DFT results

Crystal & Case & Theory & Remark & Result \\
\hline
interstitial H near the interface of amorphous HfO2 on amorphous InGaZn4O7 & 1.1 Å into the amorphous HfO2 from interface 1, bonded to 1 O at charge +1, bonded to 1 Hf + 1 Zn at charge -1 & HISS & one site in one model; one charge is only metastable; its depth differs with its charge; the same calculation in HSE06 missed its lab check & ε(+1/-1) − E$_{VBM}$, a-InGaZn$_4$O$_7$ 3.82 eV \\
O vacancy in the vicinity of the a-InGaZn$_4$O$_7$/a-Al$_2$O$_3$ interface & layer: amorphous InGaZn$_4$O$_7$, distance from interface 2: 6.7 Å, bonded atoms: 1 Ga + 1 In + 1 Zn & TASK & one site in one model; the glass itself may hold the carrier; not converged with the cell's size; a lower structure may be missing; the same calculation in HSE06 missed its lab check & ε(+2/0) − E$_{VBM}$, a-InGaZn$_4$O$_7$ 0.81 eV \\